Task: estimate the hybrid DFT (HSE06) result for K₃PS₄ (I4̄2m).
Answer: calculated band gap 3.66 eV

Q: What does DFT (r2SCAN) give for Ta₃Ir₃Ge₂Si (P6̄) (remark: doubtful: it includes the strain energy of another functional's geometry)?
A: The energy of formation is -0.53 eV/atom.

Task: estimate the SevenNet-0 (machine-learned potential) result for the Co-Pd-Ni compound CoPdNi (P3m1).
Answer: volume 12.6 Å³/atom

Q: What does DFT (LDA) give for delta′-LiAl₃ (+1.5% [111] uniaxial strain, lateral dimensions fixed)?
A: The density of states within about 0.2 eV of the Fermi level is 0.311 states/eV per atom, the mean Fermi velocity is 11.99 10⁵ m/s, the energy relative to the unstrained cell is 1.241 meV/atom and the uniaxial stress, positive in tension is 1.753 GPa.